Compound; Space group; System; Functional; Remark; Result
amorphous Al2O3 with 7.2 OH per nm²; -; "reaction [C2H5O]* + MoOCl4 → Cl* + [C2H5O]MoOCl3 at a full inhibitor layer of ethanol (bound by EtOH + OH* → C2H5O* + H2O; 5.4 per nm²), less one molecule per cell,, 1.11 nm² cell"; r²SCAN+rVV10; "not checked against measurements; in the adsorbed product the ligand only bridges to the surface; one patch of a glass that a learned potential made; the slab has a lower form"; reaction energy to the adsorbed products, relative to the separated reactants -0.64 eV
Mg substituting for one Al atom at a depth of 2.4 Å in Al(111); -; -; rev-vdW-DF2; -; "Mg z-coordinate relative to the top atoms of the clean slab (positive towards vacuum) -2.33 Å; Mg displacement from the ideal lattice site 0.06 Å; distance from the magnesium atom to its nearest aluminum neighbor 2.87 Å; net charge on magnesium (Bader partitioning) 1.43 e; largest shift in a host atom's position 0.10 Å"
gaseous BH2N(C(CH3)(NCH(CH3)2))(CH(CH3)2); -; 10 Pa in N2 diluent (100 Pa); unimolecular rate theory on r²SCAN-D4//PBE0-D3(BJ); "the same calculation in ωB97M-V missed its lab check on main-group rates; faster routes may be missing"; "lg(k_upper / s⁻¹) at 100 °C, one-step unimolecular decomposition, sum over channels -15.4; lg(k_upper / s⁻¹) at 200 °C, one-step unimolecular decomposition, sum over channels -8.3; lg(k_upper / s⁻¹) at 300 °C, one-step unimolecular decomposition, sum over channels -3.6; lg(k_upper / s⁻¹) at 400 °C, one-step unimolecular decomposition, sum over channels -0.3; lower bound on decomposition temperature T_dec, defined by a total one-step unimolecular rate of 0.01 s⁻¹ 345 °C"
Si(100)-(2×1):F with F–Si–Si–F dimers; -; "C atom (in C2H4O2; bonded to 2 O and C, and to Si of the surface) of reacted acetic acid (inserted into a surface Si-Si bond), adsorbed at an areal density of 0.85/nm²"; PBEsol ΔSCF on r²SCAN+rVV10 geometries; "not checked against measurements; other products may be lower"; BE(C 1s) − BE(C 1s, C bonded to 2 O and C in AcOH gas) -1.75 eV
the reaction SiF3N(CH3)2* → N(CH3)2* + SiF3* on Si-terminated hexagonal MoSi2(10-11); -; -; optB88-vdW//rev-vdW-DF2; not checked against measurements; surface reaction energy ΔE, each adsorbate in its own cell -0.37 eV
amorphous InGaZnO4 of low density (5.24 g/cm³); -; "O atom (neighbours Zn at 2.03 Å (which has 4 O), Zn at 2.05 Å (4 O), In at 2.16 Å (5 O), In at 2.26 Å (5 O); 2.39 Å from the defect) at interstitial H (charge 0; as H on metal; nearest metals Zn at 1.7 Å, Zn at 1.8 Å, In at 3.0 Å, Zn at 3.1 Å and Ga at 3.5 Å)"; r2SCAN; "a learned potential made the glass; the structure isn't a minimum in HSE06; this form is never the stable one in HSE06"; "¹⁷O Fermi contact term -39.1 MHz; principal value of A(¹⁷O) with the smallest magnitude -16.6 MHz; intermediate-magnitude principal value of the ¹⁷O hyperfine tensor -17.0 MHz; largest-magnitude principal value of the ¹⁷O hyperfine tensor -83.9 MHz"
isolated neutral B–Ne atom pair; -; in the lowest electronic state located; scalar-relativistic r²SCAN; -; "HOMO energy at 0.6 Å -2.61 eV; HOMO energy at 0.7 Å -2.17 eV; HOMO energy at 0.8 Å -2.28 eV; HOMO energy at 0.9 Å -2.54 eV; HOMO energy at 1 Å -2.88 eV; HOMO energy at 1.1 Å -3.20 eV"
isolated neutral Li–Ta atom pair; -; lowest-energy spin-unrestricted solution found; scalar-relativistic r²SCAN; -; "⟨S²⟩ value at R = 0.125 Å 6.00; ⟨S²⟩ value at R = 0.15 Å 6.03; ⟨S²⟩ value at R = 0.2 Å 6.03; ⟨S²⟩ value at R = 0.25 Å 6.03; ⟨S²⟩ value at R = 0.3 Å 6.03; ⟨S²⟩ value at R = 0.35 Å 6.03"
Rh; Fm-3m; O trapped at a vacancy, vacancies in equilibrium, under 1 bar of O2, if no compound forms; PBEsol on rescaled r²SCAN geometries; not checked against measurements; "log10 of the oxygen solubility (atoms per host atom) at 100 °C -26.0; log10 of the oxygen solubility (atoms per host atom) at 400 °C -16.0; log10 of the oxygen solubility (atoms per host atom) at 800 °C -11.4"
isolated neutral B–F atom pair; -; lowest-energy spin-unrestricted solution found; scalar-relativistic r²SCAN; spin-contaminated, so the true ground state's may differ; difference between the numbers of majority- and minority-spin electrons at 0.4 Å 0.00
[ReO3(OH)(H2O)]⁰(aq); -; distorted trigonal bipyramidal, singlet; ωB97M-V/SMD//B3LYP-D4 with no outer waters; -; "smallest Wiberg bond order between Re and an oxo ligand 1.51; largest Wiberg bond order between Re and an oxo ligand 1.60; bond order between rhenium and coordinated OH⁻ from Wiberg analysis 0.75; Wiberg bond index for Re–O(aqua) 0.16"
HfZrO4; Pc; Ti on Hf's site, polar orthorhombic phase, Hf and Zr in alternate (001) planes, charge -2, spin 1, about C1 symmetry; r²SCAN on HSE06 geometries; -; "net spin magnetization summed over all Hf sites 0.05 electrons; net spin magnetization summed over all O sites 0.26 electrons; net spin magnetization summed over all Ti sites 1.53 electrons; net spin magnetization summed over all Zr sites 0.16 electrons"